Calculated properties

Br2GeI (C2/m) | HSE06+D3 | volume: 42.0 Å³/atom
Al2Ga2SbAs3 (Pmm2) | DFT-LDA | lowest optical phonon at the zone centre (negative if imaginary): 52.03 cm⁻¹
lithium orthotantalate (C2/m), biaxially strained by +2% in the (001) plane, cell otherwise fixed | DFT (PBEsol) | static dielectric constant: 64.2
GeNiSi (Pmn21), lattice fixed to that of PtSiGe | PET-OMat-S (machine-learned potential) (remark: without LO-TO splitting) | highest zone-center phonon: 292 cm-1